Calculated properties

monoclinic Cd<sub>2</sub>S<sub>2</sub>TeZn in Cm / PET-OMat-S (machine-learned potential) / formation energy: -0.58 eV/atom